First-principles data

Calculations on wurtzite AlN with 12.5% Zn and 12.5% Ti on the cation sublattice (zero stress, one Al₃₆Zn₆Ti₆N₄₈ special quasirandom structure (SQS), single-domain) with HSE06 (remark: not checked against measurements) yield a stiffness coefficient C11 of 356 GPa, a stiffness coefficient C12 of 144 GPa, a stiffness coefficient C13 of 120 GPa, a stiffness coefficient C33 of 302 GPa and a stiffness coefficient C44 of 105 GPa.
Calculations on the gas-phase dissociation AlMe2(Me-amd)⁺ → AlMe2⁺ + Me-amd (Me-amd: N,N'-dimethylacetamidinato) with ωB97M-V//ωB97X-D3(BJ) (remark: not checked against measurements) yield a reaction energy for dissociation at 0 K of 3.50 eV.
Calculations on dissociation of adsorbed CHC into C2* and H* on Al-terminated Al₃Ti(110) with harmonic transition-state theory on r2SCAN+rVV10//rev-vdW-DF2 (remark: the same calculation in rev-vdW-DF2 missed its lab check on barriers) yield a base-10 logarithm of the forward reaction rate constant in s⁻¹ at 200 °C of 1.8, a base-10 logarithm of the forward reaction rate constant in s⁻¹ at 300 °C of 3.8, a base-10 logarithm of the forward reaction rate constant in s⁻¹ at 400 °C of 5.3 and a log10 of the reverse rate constant in s⁻¹ at 300 °C, per site at unit coverages of 7.4.
Calculations on the Mg_Co defect in cubic cobalt disilicide in No. 225 (chemical potentials bounded by the elemental phases or spontaneous vacancy formation, competing compounds not considered) with optB86b-vdW on r2SCAN geometries (remark: not checked against measurements) yield a heat of solution of bulk magnesium at the Co-rich limit of 3.61 eV and a heat of solution of bulk magnesium at the Si-rich limit of 2.27 eV.